Mg1 O6 V2 Zn1 [Cm]
functional: r²SCAN+U
mean electron effective mass: 6.70 m_e

C3 Hf1 Ti5 [C2/m]
functional: r2SCAN
states at the Fermi level per eV per atom of its element (Hf 5d): 0.56
states at the Fermi level per eV per atom of its element (Ti 3d): 0.86
states at the Fermi level per eV per atom of its element (C 2p): 0.057

Ac1 F8 Pd2 [Immm]
functional: r2SCAN
absorption of a small sphere in water (400 to 700 nm): 23 μm²/μm³
absorption of a small sphere in water (700 to 1350 nm): 9.5 μm²/μm³

As3 Cs1 O8 [C2/c]
functional: r2SCAN
formation energy: -1.45 eV/atom